First-principles data

## pristine monoclinic ZrO₂(1̄11), ligand transfer O* + Htfac → O-H* + tfac* (tfac = trifluoroacetylacetonate), which hands tfac to a top Zr atom (originally bonded to 6 O), 1.33 nm² surface cell
r2SCAN+rVV10 results
O-Zr distance of the newly formed bond in the product: 2.26 Å
H-O distance of the newly formed bond in the product: 0.96 Å

## SiHCl₃* dissociation to SiHCl₂* + Cl* on the Co/Si termination of CoSi(100), Cp-precovered at 1.9 nm⁻², surface cell area 1.56 nm²
optB88-vdW//rev-vdW-DF2 results
remark: the same calculation in rev-vdW-DF2 missed its lab check on clean surfaces' barriers; any barrier to entering the layer is left out; DFT didn't follow the whole path
transition-state level on the energy profile, with the gas-phase reactant as zero: -0.47 eV

## gallium zinc oxide (amorphous, 2 Ga per 1 Zn), Ga atom (bonded to 4 O; 3.14 Å from the defect) at an O vacancy (charge 0; the missing O was bonded to 3 Ga; nearest metals Ga at 1.5 Å, Ga at 1.9 Å, Ga at 2.2 Å, Ga at 3.1 Å and Zn at 3.4 Å)
LAK on r2SCAN geometries results
remark: such values missed their lab check; a learned potential made the glass; includes a lasting rearrangement of the glass
C_Q(⁷¹Ga): -9.0 MHz

## CHC(O)CHC(CH)O on Ir(100)
r2SCAN+rVV10//rev-vdW-DF2 results
remark: the same calculation in rev-vdW-DF2 missed its lab check
formation energy (gas-phase references: CH₄, H₂O, H₂): 5.37 eV

## bare (110)-oriented RuAl surface, ordered monolayer of the phosphonic acid C6H6F9O3P (R-PO(OH)2 → RPO3H* + ½ H2, R = 1H,1H,2H,2H-perfluorohexyl), 2.66 molecules per square nanometre, with 1 in the computational cell
rev-vdW-DF2 results
remark: this kind of calculation missed its lab check; r2SCAN+rVV10's magnetism here may be an artefact; such changes were mostly too negative
Φ_coated − Φ_uncoated: -0.04 eV

## H-capped Si(110) with H bonded 1:1 to the top-layer Si atoms, O atom (in CH3O2; bonded to C, and to Si of the surface) of reacted HCOOH (turned into CH3O2 (with H from the slab, on Si)), 0.80 nm⁻² coverage
HSE06 ΔSCF on r2SCAN+rVV10 geometries results
remark: not checked against measurements; other products may be lower
O 1s core-level shift (CLS) from the line of O bound to C in gas-phase HCOOH: -2.50 eV

## monoclinic HfO₂, W_Hf-Si_Hf pair, M_tot = 1 μ_B at q = -1, M_tot = 2 μ_B at q = -2, metastable state at q = -1
r2SCAN meta-GGA results
remark: may be a broken-symmetry spin state; the host also self-traps holes; such energies were too low in their lab check
E_em^vert (h⁺ capture, initial q = -2): 2.85 eV

## Ru(0001) with one hcp-bound O atom per four top-layer Ru atoms (2×2 periodicity), surface Ru atom (bonded to 9 Ru, and to Ru of the adsorbate; 1.2 Å below the adsorbate-free surface's top heavy atom) beside reacted (benzene)(1,3-cyclohexadiene)ruthenium (split into C6H8Ru (on O and Ru) and C6H6 (with no bond to the surface)), 0.99 nm⁻² coverage
r2SCAN+rVV10 results
remark: other products may be lower
smallest bond length d(Ru–Ru): 2.56 Å
Ru-Ru bond length (max): 2.73 Å
Ru–Ru bond length to the adsorbate: 2.54 Å

## amorphous Ga-Zn oxide (Ga:Zn = 1:2), Ga atom (bonded to 4 O; 3.53 Å from the defect) at interstitial H (charge -1; as H on metal; nearest metals Zn at 1.7 Å, Ga at 1.7 Å, Zn at 2.7 Å, Zn at 3.0 Å and Zn at 3.1 Å)
r2SCAN meta-GGA results
remark: such values missed their lab check; a learned potential made the glass; usually not the lowest form at this charge
C_Q(⁷¹Ga): 4.8 MHz
quadrupole asymmetry parameter η: 0.61

## NbCl₅·CH₃C(O)OH adduct preceding gas-phase protolysis to Nb(CH₃C(O)O)Cl₄ and HCl, singlet spin state
ωB97X-D3(BJ) results
entropy relative to the separated reactants at 298 K and 1 bar: -160.2 J/(mol K)
total Hirshfeld charge of the reactant 1 fragment: -0.19 e

## ZnTe, V_Te-P_Te pair, charge +1, Cs symmetry, local vibrational mode: the 3rd highest of 4, mainly a stretch of Zn-P
r2SCAN meta-GGA results
mode kinetic energy fraction on the defect P: 0.76
squared amplitude of the normalized mass-weighted eigenvector on a Zn atom 2.34 Å from the defect P: 0.17
squared amplitude of the normalized mass-weighted eigenvector on a Zn atom 2.27 Å from the defect P: 0.05
angle between ⟨111⟩ and the displacement of the defect P atom: 13 °

## 2H-stacked MoS₂ (P63/mmc) in which chlorine substitutes for 2.08% of the sulfur atoms (impurity density 7.7×10²⁰ cm⁻³), bulk layered, fixed cell of the undoped crystal (r2SCAN+rVV10), periodic neutral dopants, mirror-only m site, SOC excluded
LAK on r2SCAN+rVV10 geometries results
remark: not checked against measurements; another form is close in energy, and other methods may prefer it
Cl character at the bottom of the conduction band: 1.1 %
CBM spin splitting (minority − majority): 0.010 eV

## platinum diffusion along the coincidence-site-lattice interface between copper (111) and titanium-terminated TiN(111), 4:3 coincidence cell, rotation angle 30°, TiN strained by -2.4% and -2.4%
DFT (PBEsol) results
remark: the same calculation in r2SCAN missed its lab check; an idealized interface
ΔE_seg (reference: most stable solute site in bulk Cu, negative = segregation favored): -0.48 eV

## SiHCl₂–Cl bond-breaking step SiHCl₃* → SiHCl₂* + Cl* on Si-terminated NbSi₂(101̄2) with 7.8 CH₃ nm⁻² preadsorbed, surface cell area 1.53 nm²
harmonic transition-state theory on RPBE//rev-vdW-DF2 results
remark: the surface itself rearranges; the barrier may be too high, as the path starts above the reactants' lowest state; the layer rearranges into a higher form than its reference, and a lower one may exist; may include a further rebuilding of the surface; the barrier may be too low, as DFT didn't follow the whole path; the reactant is unbound in this method, so this means little
decadic logarithm of the forward rate coefficient in s⁻¹ at 200 °C: -18.2
decadic logarithm of the forward rate coefficient in s⁻¹ at 300 °C: -12.8
decadic logarithm of the forward rate coefficient in s⁻¹ at 400 °C: -9.0

## Si3Ge (P-4m2) with Tl on 4.17% of the Si sites (1.5×10²¹ cm⁻³), ordered alloy, periodic array of neutral dopants, site beside 2 Si and 2 Ge, at the undoped r2SCAN lattice, site symmetry mm2
r2SCAN meta-GGA results
remark: not checked against measurements; another form is close in energy, and other methods may prefer it
average Tl nearest-neighbor distance: 2.558 Å
shortest nearest-neighbour bond length at the thallium atom: 2.531 Å
d_max(Tl–NN): 2.584 Å
displacement Δr of Tl relative to the host lattice site: 0.04 Å
⟨d_NN⟩ of the replaced atom in the pure host: 2.379 Å
mean linear strain ε_lin if the fixed-cell constraint were released: 0.644 %

## W-site Ge in amorphous W₄N, sample mean, one value per site
r2SCAN meta-GGA results
remark: not checked against measurements; a learned potential made the glass; sites were chosen for an easy hop of the host's atom
binding energy to a neighboring W vacancy (positive = attractive): 0.28 eV
energy barrier for hopping into an adjacent W vacancy: 0.46 eV
vacancy-mechanism activation energy referenced to W self-diffusion, ΔE_m − E_b with E_b positive for attraction: -0.69 eV

## reactant complex of the gas-phase abstraction Ir(acac)3 + H → Ir(CH3C(O)CHC(CH2)O)(acac)2 + H2, doublet; acac: acetylacetonate
ωB97X-D3(BJ) results
distance between the C and H atoms whose bond is broken in the reaction: 1.10 Å
C-H Mayer bond order (bond broken by the reaction): 0.95
internuclear distance R(H–H) of the bond created by the reaction: 3.53 Å
Mayer bond index for the H-H bond formed by the reaction: 0.00

## amorphous In-Ga-Zn oxide (In:Ga:Zn = 2:3:1), O atom (bonded to 2 In and 1 Ga at 1.93 to 2.08 Å), defect-free, quenched sample 8
r2SCAN with semicore states results
remark: such values missed their lab check; a learned potential made the glass
¹⁷O QCC (C_Q): -4.95 MHz

## OH-terminated α-cristobalite SiO₂(101) bearing 4.9 single Si–OH groups per square nanometer, surface O atom (bonded to Si, and to In of the adsorbate; accepting an H bond from O; 0.4 Å below the adsorbate-free surface's top heavy atom) beside the adsorbed product of the step O-InEt2* + O3 → O-InEt(OOOEt)* (earlier: InEt3 binds at O-H and loses Et as C2H6), 0.61 nm⁻² coverage
r2SCAN on r2SCAN+rVV10 geometries results
remark: the product may have lower forms
Q_Bader of O (ground state): -1.50 e
final-state Bader charge of O, including the core-hole charge: -0.86 e

## amorphous In-Zn oxide (In:Zn = 5:1), O atom (bonded to 3 In; 3.81 Å from the defect) at an O vacancy with one H 4.1 Å away (charge +1; as H on metal; the missing O was bonded to 4 In; the metals nearest to the vacant site are In at 2.2 Å, In at 2.3 Å, In at 2.5 Å, In at 2.7 Å and Zn at 2.9 Å)
LAK on r2SCAN geometries results
remark: such values missed their lab check; a learned potential made the glass
¹⁷O QCC (C_Q): 4.99 MHz

## (V_O + 2H) defect near the interface of Al₂O₃ with the GaN(0001) substrate, Ga-face (0001) GaN/a-Al₂O₃ interface 1, 0.8 Å into the Al₂O₃
HISS results
remark: one site in one model; one charge is only metastable; the same calculation in HSE06 missed its lab check
+2/+1 trap level above the GaN valence band edge: 4.36 eV

## cubic Y₂O₃ (Ia3̄), Sc_Y, lowest formation energy configuration for each q
HSE06 hybrid DFT results
remark: not checked against measurements
(+1/0) donor level above the valence band: 0.26 eV
pressure coefficient of the (+1/0) transition level relative to the valence band maximum: -12 meV/GPa
d(E_C − E_T)/dp, +1/0 level: 41 meV/GPa

## sp²-hybridized amorphous BN, reaction B-N + H2S → B-SH + H-N of one molecule with one B-N bond, for one representative 1.42 Å B–N bond, attacked B coordinated by 3 N, leaving N by 3 B, at 102° and 115° to the breaking bond
PBE0-D3(BJ) on r2SCAN+rVV10 geometries results
remark: the glass is a bond-switching model
computed zone-center band gap of the bare supercell before adding the molecule: 4.25 eV
computed Γ-point band gap of the supercell in the pre-reaction complex: 4.23 eV

## stepped Rh(100) surface with a single Sn adatom at a close-packed step
transition-state theory on RPBE with PBEsol's prefactor results
remark: the same calculation in r2SCAN+rVV10 missed its lab check on barriers
hopping rate per path for step descent at 25 °C: 0.00099 s⁻¹
hopping rate per path for step descent at 100 °C: 1.2 s⁻¹
hopping rate per path for step descent at 250 °C: 4300 s⁻¹
hopping rate per path for step descent at 400 °C: 390000 s⁻¹

## interstitial H near the interfaces of the Hf₀.₅Zr₀.₅O₂/SiO₂/Si(001) structure, 2.3 Å into the amorphous Hf0.5Zr0.5O2 from interface 2, the first interface of SiO2 with Hf0.5Zr0.5O2, bonded to 1 O at charge +1, bonded to 2 Hf at charge -1, Fermi level at the VBM of Si, against H2 molecules
HISS results
remark: one site in one model; not checked against measurements
E^f (q = -1): 0.94 eV

## low-density a-InGaZnO₄ model with ρ = 5.53 g·cm⁻³, O atom (neighbours Ga at 1.80 Å (which has 4 O), In at 2.13 Å (5 O), In at 2.20 Å (5 O); 2.74 Å from the defect) at an O vacancy (charge 0; the missing O was bonded to 2 In and 2 Ga; nearest metals Ga at 1.8 Å, In at 1.9 Å, Ga at 2.4 Å, In at 2.6 Å and Ga at 3.4 Å), 1 eV line broadening, absolute energy scale set by the measured peak of ZnO
r2SCAN with a full core hole results
remark: not checked against measurements; a learned potential made the glass
cross section at the 1st of 3 maxima in the O K-edge NEXAFS spectrum: 1.19 Mb
O K-edge absorption cross section at the 2nd of 3 peaks: 0.99 Mb
σ_abs at the 3rd of 3 O K-edge peaks: 0.40 Mb

## Hf₀.₅Zr₀.₅O₂ in the polar orthorhombic Pca2_1 structure with La replacing 6.25% and Gd replacing 6.25% of the cations, charge-balanced by vacancies on 3.12% of the O sites, zero pressure, single Hf₁₄Zr₁₄La₂Gd₂O₆₂ SQS realization, lowest switching path found with all atoms free to move independently, 32 f.u.
r2SCAN+rVV10 results
remark: not checked against measurements
ferroelectric switching energy barrier: 81.8 meV per formula unit

## gallium zinc oxide (amorphous, 1 Ga per 1 Zn), Zn atom (bonded to 4 O at 1.90 to 2.16 Å), quenched, defect-free, sample ID 3
LAK on r2SCAN geometries results
remark: such values missed their lab check; a learned potential made the glass
⁶⁷Zn C_Q: -27.2 MHz

## the gas-phase protolysis YCp3 + N2H4 → Y(NH2NH)Cp2 + CpH
PBE0-D3(BJ)//ωB97X-D3(BJ) results
remark: the same calculation in ωB97M-V missed its lab check on transition metals' reaction enthalpies
ΔH_rxn at 298 K: 46.1 kJ mol⁻¹

## corundum (Al₂O₃), Zr_Al-Si_Al pair, charge 0, atom: O with 1 Si at 1.72 Å and 3 Al at 1.89 to 2.13 Å, 1.7 Å from the defect
PBEsol ΔSCF on r2SCAN geometries results
remark: such values missed their lab check
change in oxygen 1s binding energy from its perfect-crystal value: 0.56 eV

## supported Nb_6 cluster on bare TiN(111), Ti-terminated, lowest-energy isomer identified, without surface reaction
r2SCAN+rVV10 results
remark: this method missed its lab check; a larger cell may hold a lower, longer shape; the program warned about an electronic state; the slab's magnetism may be an artefact
−E_form per atom of the adsorbed cluster, relative to isolated adatoms (positive = stable): 0.68 eV
single-atom removal energy, referenced to an isolated adatom on the surface: 1.01 eV

## aqueous-phase F⁻ attack that cleaves the Si–N bond of the SiN_x model cluster SiF₃-NHSi(NH₂)₃, 3 added explicit waters, c(etchant) = 1 mol/L, along the associative path
LC-ωPBE-D3(BJ)/SMD//B3LYP-D4 results
remark: this method missed its lab check
relative Gibbs energy of intermediate 3 (adduct, 25 °C, separated reactants = 0): -0.8 kJ mol⁻¹
ΔG(isolated reactants → H-transfer TS4) at 25 °C: 13.6 kJ mol⁻¹
ΔG_IM4 relative to the sum of the isolated reactants (adduct, T = 25 °C): -49.0 kJ mol⁻¹
free energy of TS5 (Si-N bond breaking) at 25 °C with respect to the separated reactants: -16.9 kJ mol⁻¹
Gibbs free energy of the product complex relative to the separated reactants at 25 °C: -42.8 kJ mol⁻¹